Simulation summary

Within optB88-vdW//r2SCAN+rVV10, the reaction Ru(tmm)(CO)3 → Ru(tmm)(CO)2* + CO (Ru(tmm)(CO)3 = tricarbonyl(trimethylenemethane)ruthenium) at a full inhibitor layer of butanethiol (bound by BuSH + F* → C4H9S* + HF; 4.2 per nm²), less one molecule per cell, on amorphous HfO2 with 6.7 F per nm² (1.19 nm² cell) (remark: not checked against measurements; one patch of a glass that a learned potential made; the slab has a lower form) is found to have an energy of the transition state with respect to the separated reactants of 0.84 eV, an activation energy Ea referenced to the adsorbed state of 1.79 eV, a change in transition-state energy due to the inhibitor (inhibited − uninhibited, most favorable site on each) of 0.27 eV, an energy of the adsorbed products relative to the separated reactants of 0.76 eV and a net reaction energy with reactants and products at infinite separation of 0.77 eV.

Within transition-state theory on optB88-vdW//r2SCAN+rVV10, tris(acetylacetonato)rhodium adsorbed on amorphous Si3N4 with 4.3 NH2 and 4.3 NH per nm² (2.33 nm² cell) (remark: not checked against measurements; one patch of a glass that a learned potential made; the slab has a lower form) is found to have an Arrhenius parameter Ea of molecular desorption at 250 °C of 1.14 eV, a log10[k_des,mol (s⁻¹)] at 150 °C of 5.8, a log10[k_des,mol (s⁻¹)] at 250 °C of 8.4, a log10[k_des,mol (s⁻¹)] at 350 °C of 10.1 and a log10[k_des,mol (s⁻¹)] at 450 °C of 11.4.

Within r2SCAN+rVV10, tricarbonyl(trimethylenemethane)ruthenium adsorbed on a full inhibitor layer of 1,2,4-triazole (bound by triazole → C2H2N3* + ½ H2; 5.4 per nm²) on clean Cu(111) surface (1.48 nm² cell) is found to have a nearest-neighbor distance from the molecule's H to inhibitor N of 2.65 Å, a Ru height of the precursor above the pristine layer's top heavy atom of 4.0 Å and a q_Bader of the adsorbed molecule of 0.01 e.

Within optB88-vdW//r2SCAN+rVV10, SiH3(NSi2H6) adsorbed on a full inhibitor layer of butanethiol (bound by BuSH → C4H9S* + ½ H2; 6.1 per nm²), less one molecule per cell, on clean W(110) surface (1.48 nm² cell) (remark: not checked against measurements; the reference layer relaxed to a lower form) is found to have a molecular ΔE_ads (negative for binding) of -0.58 eV.

Within optB88-vdW//r2SCAN+rVV10, the reaction O-[C3H9Si]* + Al(iBu)3 → O-Al(iBu)2* + [C3H9Si]iBu (Al(iBu)3 = triisobutylaluminium) at a full inhibitor layer of (dimethylamino)trimethylsilane (bound by SiMe3(NMe2) + H* → SiC3H9* + C2H7N; 2.8 per nm²), less one molecule per cell, on amorphous SiO2 with 4.1 OH/nm² (1.45 nm² cell) (remark: not checked against measurements; includes a rearrangement of the surface; one patch of a glass that a learned potential made; the slab has a lower form) is found to have an energy of the adsorbed products relative to the separated reactants of -1.18 eV and a net reaction energy with reactants and products at infinite separation of -1.03 eV.

The reaction MoCl5 → MoCl4* + Cl* at a full inhibitor layer of phenylphosphonic acid (bound by PhPO3H2 → PC6H6O3* + ½ H2; 4.5 per nm²), less one molecule per cell, on bare TiN(100) surface (1.78 nm² cell, gas at 10 Pa) was studied in transition-state theory on optB88-vdW//r2SCAN+rVV10 (remark: not checked against measurements; each molecule is taken to wait as the bound ion; from a constrained structure, not a true saddle; the adsorbed precursor is ionized, so this holds only at about one per cell; the top may be a constrained point on the way into the layer; with estimated vibrations), where its activation energy of the reaction from the adsorbed state, from the local Arrhenius slope at 400 °C equals 0.74 eV, its log k (base 10, k in s⁻¹) for the surface reaction from the adsorbed state at 400 °C equals 6.7 and its log₁₀ of the forward reaction rate per surface site (s⁻¹) at 400 °C, back reaction ignored equals 4.1.

Within optB88-vdW//r2SCAN+rVV10, MoO2Cl2 adsorbed on a full inhibitor layer of (dimethylamino)dimethyl(octyl)silane (bound by SiMe2(nOct)(NMe2) + H* → SiC10H23* + C2H7N; 2.7 per nm²), less one molecule per cell, on amorphous Al2O3 with 7.2 OH per nm² (1.11 nm² cell) (remark: not checked against measurements; it binds more strongly between the inhibitors; one patch of a glass that a learned potential made; the slab has a lower form) is found to have a molecular ΔE_ads (negative for binding) of -0.67 eV.

Within transition-state theory on r2SCAN+rVV10, the reaction Cu(hfac)2 → C10HCuF12O4* + H* (by C-H scission; Cu(hfac)2 = bis(hexafluoroacetylacetonato)copper) at a full inhibitor layer of (dimethylamino)trimethylsilane (bound by SiMe3(NMe2) → SiC5H14N* + ½ H2; 1.9 per nm²) on bare Ru(0001) (1.57 nm² cell, gas at 10 Pa) (remark: not checked against measurements; an unconfirmed saddle; the inhibitors move aside, over an unknown barrier; with estimated vibrations) is found to have a log kb (base 10, backward reaction, s⁻¹) at 250 °C of 6.3 and a log10 of the probability of reaction per gas-surface collision at 250 °C of -2.4.

The reaction Hf(NMe2)4 → Hf(NMe2)3* + NMe2* (Hf(NMe2)4 = tetrakis(dimethylamido)hafnium) at a full inhibitor layer of acetic acid (bound by AcOH → C2H3O2* + ½ H2; 7.2 per nm²) on clean Pt(111) surface (1.67 nm² cell, gas at 10 Pa) was studied in transition-state theory on optB88-vdW//r2SCAN+rVV10 (remark: not checked against measurements; a surface atom is drawn up, over an unknown barrier; from a constrained structure, not a true saddle; the final products' energy is unknown; the inhibitors move aside, over an unknown barrier; with estimated vibrations), where its log10 of the net turnover frequency in s⁻¹ at 150 °C, neglecting competing reactions equals -26.4, its log10 of the net turnover frequency in s⁻¹ at 250 °C, neglecting competing reactions equals -22.7 and its log10 of the net turnover frequency in s⁻¹ at 350 °C, neglecting competing reactions equals -20.3.

The reaction Ru(EtCp)(NC4H4) → Ru(EtCp)* + NC4H4* (Ru(EtCp)(NC4H4) = (ethylcyclopentadienyl)(pyrrolyl)ruthenium) on clean Co(0001) surface (0.84 nm² cell, gas at 10 Pa) was studied in transition-state theory on rev-vdW-DF2//r2SCAN+rVV10 (remark: this method missed its lab check on sticking probabilities; crowded by its periodic images; from a constrained structure, not a true saddle; the adsorbed molecule has a nearly broken bond; with estimated vibrations), where its log k (base 10, k in s⁻¹) for the surface reaction from the adsorbed state at 250 °C equals 4.9.

MoCl5 adsorbed on a full inhibitor layer of (dimethylamino)dimethyl(octyl)silane (bound by SiMe2(nOct)(NMe2) → SiC12H28N* + ½ H2; 2.6 per nm²), less one molecule per cell, on clean Mo(110) surface (1.54 nm² cell) was studied in optB88-vdW//r2SCAN+rVV10 (remark: not checked against measurements; the inhibitors move aside, over an unknown barrier), where its molecular ΔE_ads (negative for binding) equals -6.38 eV.

Within r2SCAN+rVV10, the reaction Ru(cymene)(chd·H)* + H2 → RuH(cymene)* + chd·H2 on amorphous TiO2 with 4.1 OH/nm² after O-H* + Ru(cymene)(chd) → O-Ru(cymene)(chd·H)* (1.46 nm² cell) (remark: not checked against measurements; a lower path may exist; an approximate top, which may be no true saddle; one patch of a glass that a learned potential made) is found to have an activation energy Ea referenced to the adsorbed state of 1.06 eV and an energy of the transition state with respect to the separated reactants of 0.98 eV.

The reaction Hf(NMe2)4 → Hf(NMe2)3* + NMe2* (Hf(NMe2)4 = tetrakis(dimethylamido)hafnium) on OH-terminated hexagonal La2O3(0001) at a coverage of 10.0 OH nm⁻² (1.20 nm² cell, gas at 10 Pa) was studied in transition-state theory on HSE06-D3(BJ)//r2SCAN+rVV10 (remark: r2SCAN+rVV10 missed its lab check on sticking probabilities; a lower path may exist; includes a rearrangement of the surface; the slab has a lower form; the surface has many forms, and lower ones may exist; with estimated vibrations), where its log k (base 10, k in s⁻¹) for the surface reaction from the adsorbed state at 250 °C equals 1.6.

Bis(ethylcyclopentadienyl)ruthenium adsorbed on a full inhibitor layer of butanethiol (bound by BuSH + OH* → C4H9S* + H2O; 4.1 per nm²), less one molecule per cell, on amorphous MoO3, OH coverage 4.1 nm⁻² (native MoOx model) (1.46 nm² cell) was studied in optB88-vdW//r2SCAN+rVV10 (remark: not checked against measurements; one patch of a glass that a learned potential made), where its molecular ΔE_ads (negative for binding) equals -1.38 eV.

Bis(ethylcyclopentadienyl)ruthenium adsorbed on a full inhibitor layer of bis(dimethylamino)dimethylsilane (bound by SiMe2(NMe2)2 + H* → SiC4H12N* + C2H7N; 1.9 per nm²), less one molecule per cell, on disordered RuO2 layer on Ru(0001), with 3.8 OH per nm² (a model of ruthenium's native oxide) (1.57 nm² cell, gas at 10 Pa) was studied in transition-state theory on optB88-vdW//r2SCAN+rVV10 (remark: not checked against measurements; its electronic state is in doubt; one patch of a glass that a learned potential made; with estimated vibrations), where its log10 of the equilibrium fractional coverage by the intact molecule at 250 °C, ignoring reactions equals -3.8.

The reaction Si-H* + Hf(MeCp)2Me(OMe) → Si-Hf(MeCp)2(OMe)* + CH4 (Hf(MeCp)2Me(OMe) = methoxo(methyl)bis(methylcyclopentadienyl)hafnium) on Si(110):H with one Si–H bond per top-layer atom (1.25 nm² cell, gas at 10 Pa) was studied in transition-state theory on r2SCAN+rVV10 (remark: this method missed its lab check on sticking probabilities), where its activation energy of the reaction from the adsorbed state, from the local Arrhenius slope at 250 °C equals 1.47 eV, its log10 of the prefactor of the reaction from the adsorbed state in s⁻¹ at 250 °C equals 11.8, its log k (base 10, k in s⁻¹) for the surface reaction from the adsorbed state at 250 °C equals -2.3, its log kb (base 10, backward reaction, s⁻¹) at 250 °C equals -2.5 and its log10 of the probability of reaction per gas-surface collision at 250 °C equals -16.0.